Formula; Space group; Case; Functional; max. long-lived d moment (PM state) [μB]; Highest instantaneous on-site magnetic moment of the d electrons [μB]
NaTl₂MnCl₆; #87; Cd substitutional on Na (Cd_Na), substitution level 1/5; PBEsol+DMFT; 4.268; 4.339